- nitrogen on the oxygen site near the interface of a-HfO$_{2}$ on a-SiO$_{2}$, 1.3 Å into the amorphous HfO2 from interface 1, at a site bonded to 3 Hf: r2SCAN (remark: one site in one model; a metastable level in HSE06; includes a wider rearrangement of the stack; not converged with the cell's size; the same calculation in HSE06 missed its lab check) (+2/+1) charge transition level above the VBM of amorphous HfO$_{2}$ 1.72 eV, (+1/0) charge transition level above the VBM of amorphous HfO$_{2}$ 1.13 eV
- near-interfacial V_O in an amorphous HfO$_{2}$/Al$_{2}$O$_{3}$ bilayer, both layers amorphous, 5.0 Å into the amorphous Al2O3 from interface 1: TASK (remark: one site in one model; a metastable level in HSE06; the defect moves or rebonds away from this site; includes a wider rearrangement of the stack; an unsure charge correction; a lower structure may be missing; the same calculation in HSE06 missed its lab check) (+2/+1) charge transition level above the VBM of amorphous HfO$_{2}$ 4.28 eV